the gas-phase reaction Se(NiPr2)2 → Se(NiPr2) + NiPr2 was studied in a collision-limit estimate on ωB97M-V//PBE0-D3(BJ) (remark: not checked against measurements), where its log10 of the upper-bound first-order rate constant (s⁻¹) in the high-pressure limit at 200 °C equals 3.5, its log10 of the upper-bound first-order rate constant (s⁻¹) in the high-pressure limit at 300 °C equals 6.5 and its log10 of the upper-bound first-order rate constant (s⁻¹) in the high-pressure limit at 400 °C equals 8.6. Within a collision-limit estimate on r²SCAN-D4//PBE0-D3(BJ), the gas-phase reaction Zr(CF3)Cl3 → ZrCl3 + CF3 (remark: not checked against measurements) is found to have a log10 of the upper-bound first-order rate constant (s⁻¹) in the high-pressure limit at 200 °C of -9.5, a log10 of the upper-bound first-order rate constant (s⁻¹) in the high-pressure limit at 300 °C of -4.5 and a log10 of the upper-bound first-order rate constant (s⁻¹) in the high-pressure limit at 400 °C of -1.1. the gas-phase reaction GeMe3F → GeMe3 + F was studied in a collision-limit estimate on PBE0-D3(BJ) (remark: not checked against measurements), where its log10 of the upper-bound first-order rate constant (s⁻¹) in the high-pressure limit at 200 °C equals -42.8, its log10 of the upper-bound first-order rate constant (s⁻¹) in the high-pressure limit at 300 °C equals -32.3 and its log10 of the upper-bound first-order rate constant (s⁻¹) in the high-pressure limit at 400 °C equals -24.9. the gas-phase reaction SnMe3(dmae) → SnMe3 + dmae (dmae: 2-dimethylaminoethoxo) was studied in a collision-limit estimate on r²SCAN-D4//PBE0-D3(BJ) (remark: not checked against measurements), where its log10 of the upper-bound first-order rate constant (s⁻¹) in the high-pressure limit at 200 °C equals -13.6, its log10 of the upper-bound first-order rate constant (s⁻¹) in the high-pressure limit at 300 °C equals -7.7 and its log10 of the upper-bound first-order rate constant (s⁻¹) in the high-pressure limit at 400 °C equals -3.6. Within a collision-limit estimate on CCSD(T)//PBE0-D3(BJ), the gas-phase reaction PMe2(hmds) → PMe2 + hmds (hmds: bis(trimethylsilyl)amido) (remark: not checked against measurements) is found to have a log10 of the upper-bound first-order rate constant (s⁻¹) in the high-pressure limit at 200 °C of -16.7, a log10 of the upper-bound first-order rate constant (s⁻¹) in the high-pressure limit at 300 °C of -10.1 and a log10 of the upper-bound first-order rate constant (s⁻¹) in the high-pressure limit at 400 °C of -5.5. the gas-phase reaction Si(NMe2)(OH)3 → Si(NMe2)(OH)2 + OH was studied in a collision-limit estimate on r²SCAN-D4//PBE0-D3(BJ) (remark: not checked against measurements), where its log10 of the upper-bound first-order rate constant (s⁻¹) in the high-pressure limit at 200 °C equals -41.0, its log10 of the upper-bound first-order rate constant (s⁻¹) in the high-pressure limit at 300 °C equals -30.7 and its log10 of the upper-bound first-order rate constant (s⁻¹) in the high-pressure limit at 400 °C equals -23.4. Within a collision-limit estimate on PBE0-D3(BJ), the gas-phase reaction [W(OMe)5]2 → 2 W(OMe)5 (remark: not checked against measurements; a ground state's spin is unsure) is found to have a log10 of the upper-bound first-order rate constant (s⁻¹) in the high-pressure limit at 200 °C of 6.5, a log10 of the upper-bound first-order rate constant (s⁻¹) in the high-pressure limit at 300 °C of 9.1 and a log10 of the upper-bound first-order rate constant (s⁻¹) in the high-pressure limit at 400 °C of 10.9. the gas-phase reaction TaCl5(py) → TaCl5 + pyridine (py: pyridine) was studied in a collision-limit estimate on r²SCAN-D4//PBE0-D3(BJ) (remark: not checked against measurements), where its log10 of the upper-bound first-order rate constant (s⁻¹) in the high-pressure limit at 200 °C equals 6.2, its log10 of the upper-bound first-order rate constant (s⁻¹) in the high-pressure limit at 300 °C equals 8.4 and its log10 of the upper-bound first-order rate constant (s⁻¹) in the high-pressure limit at 400 °C equals 9.9. the gas-phase reaction CoCp(CO)(py) → CoCp(CO) + pyridine (py: pyridine) was studied in a collision-limit estimate on r²SCAN-D4//PBE0-D3(BJ) (remark: not checked against measurements; a ground state's spin is unsure), where its log10 of the upper-bound first-order rate constant (s⁻¹) in the high-pressure limit at 200 °C equals 10.7, its log10 of the upper-bound first-order rate constant (s⁻¹) in the high-pressure limit at 300 °C equals 12.0 and its log10 of the upper-bound first-order rate constant (s⁻¹) in the high-pressure limit at 400 °C equals 12.8. Within a collision-limit estimate on PBE0-D3(BJ), the gas-phase reaction P(NiPr2)3 → P(NiPr2)2 + NiPr2 (remark: not checked against measurements) is found to have a log10 of the upper-bound first-order rate constant (s⁻¹) in the high-pressure limit at 200 °C of -2.8, a log10 of the upper-bound first-order rate constant (s⁻¹) in the high-pressure limit at 300 °C of 1.5 and a log10 of the upper-bound first-order rate constant (s⁻¹) in the high-pressure limit at 400 °C of 4.5. the gas-phase reaction AsH2(nPr) → AsH2 + nPr was studied in a collision-limit estimate on CCSD(T)//PBE0-D3(BJ) (remark: not checked against measurements), where its log10 of the upper-bound first-order rate constant (s⁻¹) in the high-pressure limit at 200 °C equals -9.2, its log10 of the upper-bound first-order rate constant (s⁻¹) in the high-pressure limit at 300 °C equals -4.2 and its log10 of the upper-bound first-order rate constant (s⁻¹) in the high-pressure limit at 400 °C equals -0.8. the gas-phase reaction SbMe2(OSiMe3) → SbMe2 + OSiMe3 was studied in a collision-limit estimate on ωB97M-V//PBE0-D3(BJ) (remark: not checked against measurements), where its log10 of the upper-bound first-order rate constant (s⁻¹) in the high-pressure limit at 200 °C equals -20.7, its log10 of the upper-bound first-order rate constant (s⁻¹) in the high-pressure limit at 300 °C equals -13.7 and its log10 of the upper-bound first-order rate constant (s⁻¹) in the high-pressure limit at 400 °C equals -8.8. the gas-phase reaction Cu(acac) → Cu + acac (acac: acetylacetonato) was studied in a collision-limit estimate on ωB97M(2)//PBE0-D3(BJ) (remark: not checked against measurements), where its log10 of the upper-bound first-order rate constant (s⁻¹) in the high-pressure limit at 200 °C equals -21.0, its log10 of the upper-bound first-order rate constant (s⁻¹) in the high-pressure limit at 300 °C equals -14.3 and its log10 of the upper-bound first-order rate constant (s⁻¹) in the high-pressure limit at 400 °C equals -9.6. Within a collision-limit estimate on PBE0-D3(BJ), the gas-phase reaction As(OH) → As + OH (remark: not checked against measurements) is found to have a log10 of the upper-bound first-order rate constant (s⁻¹) in the high-pressure limit at 200 °C of -19.2, a log10 of the upper-bound first-order rate constant (s⁻¹) in the high-pressure limit at 300 °C of -13.2 and a log10 of the upper-bound first-order rate constant (s⁻¹) in the high-pressure limit at 400 °C of -9.0. the gas-phase reaction [FeI2]2 → 2 FeI2 was studied in a collision-limit estimate on ωB97M(2)//PBE0-D3(BJ) (remark: not checked against measurements; a ground state's spin is unsure), where its log10 of the upper-bound first-order rate constant (s⁻¹) in the high-pressure limit at 200 °C equals -0.3, its log10 of the upper-bound first-order rate constant (s⁻¹) in the high-pressure limit at 300 °C equals 3.0 and its log10 of the upper-bound first-order rate constant (s⁻¹) in the high-pressure limit at 400 °C equals 5.3. Within a collision-limit estimate on ωB97M(2)//PBE0-D3(BJ), the gas-phase reaction Nb(iPr)F4 → NbF4 + iPr (remark: not checked against measurements) is found to have a log10 of the upper-bound first-order rate constant (s⁻¹) in the high-pressure limit at 200 °C of -4.1, a log10 of the upper-bound first-order rate constant (s⁻¹) in the high-pressure limit at 300 °C of 0.0 and a log10 of the upper-bound first-order rate constant (s⁻¹) in the high-pressure limit at 400 °C of 2.9. the gas-phase reaction Bi(CF3)3 → Bi(CF3)2 + CF3 was studied in a collision-limit estimate on r²SCAN-D4//PBE0-D3(BJ) (remark: not checked against measurements), where its log10 of the upper-bound first-order rate constant (s⁻¹) in the high-pressure limit at 200 °C equals -0.7, its log10 of the upper-bound first-order rate constant (s⁻¹) in the high-pressure limit at 300 °C equals 2.9 and its log10 of the upper-bound first-order rate constant (s⁻¹) in the high-pressure limit at 400 °C equals 5.4. the gas-phase reaction SiCl → Si + Cl was studied in a collision-limit estimate on ωB97M-V//PBE0-D3(BJ) (remark: not checked against measurements), where its log10 of the upper-bound first-order rate constant (s⁻¹) in the high-pressure limit at 200 °C equals -32.9, its log10 of the upper-bound first-order rate constant (s⁻¹) in the high-pressure limit at 300 °C equals -24.6 and its log10 of the upper-bound first-order rate constant (s⁻¹) in the high-pressure limit at 400 °C equals -18.7. Within a collision-limit estimate on r²SCAN-D4//PBE0-D3(BJ), the gas-phase reaction GaMe2(SMe) → GaMe2 + SMe (remark: not checked against measurements) is found to have a log10 of the upper-bound first-order rate constant (s⁻¹) in the high-pressure limit at 200 °C of -18.9, a log10 of the upper-bound first-order rate constant (s⁻¹) in the high-pressure limit at 300 °C of -12.3 and a log10 of the upper-bound first-order rate constant (s⁻¹) in the high-pressure limit at 400 °C of -7.8. the gas-phase reaction SnPh4 → SnPh3 + Ph was studied in a collision-limit estimate on ωB97M(2)//PBE0-D3(BJ) (remark: not checked against measurements), where its log10 of the upper-bound first-order rate constant (s⁻¹) in the high-pressure limit at 200 °C equals -17.8, its log10 of the upper-bound first-order rate constant (s⁻¹) in the high-pressure limit at 300 °C equals -11.1 and its log10 of the upper-bound first-order rate constant (s⁻¹) in the high-pressure limit at 400 °C equals -6.5. the gas-phase reaction SbFCl2 → SbCl2 + F was studied in a collision-limit estimate on CCSD(T)//PBE0-D3(BJ) (remark: not checked against measurements), where its log10 of the upper-bound first-order rate constant (s⁻¹) in the high-pressure limit at 200 °C equals -32.3, its log10 of the upper-bound first-order rate constant (s⁻¹) in the high-pressure limit at 300 °C equals -23.7 and its log10 of the upper-bound first-order rate constant (s⁻¹) in the high-pressure limit at 400 °C equals -17.7. the gas-phase reaction IrCp(C2Me2)(CO) → IrCp(C2Me2) + CO (C2Me2: 2-butyne) was studied in a collision-limit estimate on PBE0-D3(BJ) (remark: not checked against measurements), where its log10 of the upper-bound first-order rate constant (s⁻¹) in the high-pressure limit at 200 °C equals 4.6, its log10 of the upper-bound first-order rate constant (s⁻¹) in the high-pressure limit at 300 °C equals 6.9 and its log10 of the upper-bound first-order rate constant (s⁻¹) in the high-pressure limit at 400 °C equals 8.5. the gas-phase reaction ZrCl3(NCO) → ZrCl3 + NCO was studied in a collision-limit estimate on ωB97M-V//PBE0-D3(BJ) (remark: not checked against measurements), where its log10 of the upper-bound first-order rate constant (s⁻¹) in the high-pressure limit at 200 °C equals -34.6, its log10 of the upper-bound first-order rate constant (s⁻¹) in the high-pressure limit at 300 °C equals -25.3 and its log10 of the upper-bound first-order rate constant (s⁻¹) in the high-pressure limit at 400 °C equals -18.8. the gas-phase reaction Ir(allyl)(chd) → Ir(chd) + allyl (chd: 1,3-cyclohexadiene) was studied in a collision-limit estimate on PBE0-D3(BJ) (remark: not checked against measurements), where its log10 of the upper-bound first-order rate constant (s⁻¹) in the high-pressure limit at 200 °C equals -23.8, its log10 of the upper-bound first-order rate constant (s⁻¹) in the high-pressure limit at 300 °C equals -16.1 and its log10 of the upper-bound first-order rate constant (s⁻¹) in the high-pressure limit at 400 °C equals -10.8. the gas-phase reaction BBr → B + Br was studied in a collision-limit estimate on ωB97M-V//PBE0-D3(BJ) (remark: not checked against measurements), where its log10 of the upper-bound first-order rate constant (s⁻¹) in the high-pressure limit at 200 °C equals -31.3, its log10 of the upper-bound first-order rate constant (s⁻¹) in the high-pressure limit at 300 °C equals -23.1 and its log10 of the upper-bound first-order rate constant (s⁻¹) in the high-pressure limit at 400 °C equals -17.4. the gas-phase reaction BMe2I → BMeI + Me was studied in a collision-limit estimate on PBE0-D3(BJ) (remark: not checked against measurements), where its log10 of the upper-bound first-order rate constant (s⁻¹) in the high-pressure limit at 200 °C equals -28.1, its log10 of the upper-bound first-order rate constant (s⁻¹) in the high-pressure limit at 300 °C equals -19.9 and its log10 of the upper-bound first-order rate constant (s⁻¹) in the high-pressure limit at 400 °C equals -14.2. the gas-phase reaction Zr(iBu)Cl3 → ZrCl3 + iBu was studied in a collision-limit estimate on r²SCAN-D4//PBE0-D3(BJ) (remark: not checked against measurements), where its log10 of the upper-bound first-order rate constant (s⁻¹) in the high-pressure limit at 200 °C equals -9.7, its log10 of the upper-bound first-order rate constant (s⁻¹) in the high-pressure limit at 300 °C equals -4.5 and its log10 of the upper-bound first-order rate constant (s⁻¹) in the high-pressure limit at 400 °C equals -0.9. the gas-phase reaction Se(SiH3)2 → Se(SiH3) + SiH3 was studied in a collision-limit estimate on ωB97M-V//PBE0-D3(BJ) (remark: not checked against measurements), where its log10 of the upper-bound first-order rate constant (s⁻¹) in the high-pressure limit at 200 °C equals -17.2, its log10 of the upper-bound first-order rate constant (s⁻¹) in the high-pressure limit at 300 °C equals -11.0 and its log10 of the upper-bound first-order rate constant (s⁻¹) in the high-pressure limit at 400 °C equals -6.7. the gas-phase reaction [GaMe2(NEt2)]2 → 2 GaMe2(NEt2) was studied in a collision-limit estimate on ωB97M-V//PBE0-D3(BJ) (remark: not checked against measurements), where its log10 of the upper-bound first-order rate constant (s⁻¹) in the high-pressure limit at 200 °C equals 0.7, its log10 of the upper-bound first-order rate constant (s⁻¹) in the high-pressure limit at 300 °C equals 4.1 and its log10 of the upper-bound first-order rate constant (s⁻¹) in the high-pressure limit at 400 °C equals 6.4. Within a collision-limit estimate on ωB97M(2)//PBE0-D3(BJ), the gas-phase reaction SiMe(OMe)3 → SiMe(OMe)2 + OMe (remark: not checked against measurements) is found to have a log10 of the upper-bound first-order rate constant (s⁻¹) in the high-pressure limit at 200 °C of -37.5, a log10 of the upper-bound first-order rate constant (s⁻¹) in the high-pressure limit at 300 °C of -27.6 and a log10 of the upper-bound first-order rate constant (s⁻¹) in the high-pressure limit at 400 °C of -20.6. the gas-phase reaction BrF3 → BrF2 + F was studied in a collision-limit estimate on ωB97M-V//PBE0-D3(BJ) (remark: not checked against measurements), where its log10 of the upper-bound first-order rate constant (s⁻¹) in the high-pressure limit at 200 °C equals -8.6, its log10 of the upper-bound first-order rate constant (s⁻¹) in the high-pressure limit at 300 °C equals -4.1 and its log10 of the upper-bound first-order rate constant (s⁻¹) in the high-pressure limit at 400 °C equals -1.0. Within a collision-limit estimate on PBE0-D3(BJ), the gas-phase reaction [ZnCl(OAc)]2 → 2 ZnCl(OAc) (remark: not checked against measurements) is found to have a log10 of the upper-bound first-order rate constant (s⁻¹) in the high-pressure limit at 200 °C of 6.7, a log10 of the upper-bound first-order rate constant (s⁻¹) in the high-pressure limit at 300 °C of 8.9 and a log10 of the upper-bound first-order rate constant (s⁻¹) in the high-pressure limit at 400 °C of 10.4.